Calculated properties

With LDA, we obtain for Ag2Se3 (silver selenide) (Immm) an E_f of 0.12 eV per atom.

Calculations on L12 PtCo3 (ε_biax = -0.8% in the (110) plane) with TM yield an electronic DOS in a window of about ±0.2 eV centered on the Fermi energy of 1.071 states/eV per atom, a mean magnitude of the group velocity on the Fermi surface of 3.113 10⁵ m/s, a DOS spin polarization near E_F of -68.49 % and a maximum local spin moment of 1.790 Bohr magnetons.

Calculations on the Ta-Mo-Ni-Al compound TaMoNiAl (F-43m) (under uniaxial strain of +0.75% in the [001] direction) with HSE06 yield an electronic DOS in a window of about ±0.2 eV centered on the Fermi energy of 0.054 states/eV per atom.

With MACE-MPA-0 (machine-learned potential), we obtain for Ag1 Cu2 P1 S4 (I-42m) a stiffness matrix element C44 of 25.96 GPa, a ν_VRH of 0.342, a polycrystalline longitudinal sound velocity of 4.516 km s⁻¹, a polycrystalline transverse sound velocity of 2.212 km s⁻¹ and a Debye characteristic temperature from elastic data of 277.9 K.